First-principles data

r2SCAN meta-GGA run on lithium chromium oxide (LiCrO2) (space group Fd-3m) finished: spin-phonon shift at Γ = 72 cm⁻¹, lowest optical vibration at Γ in either order = 214 cm⁻¹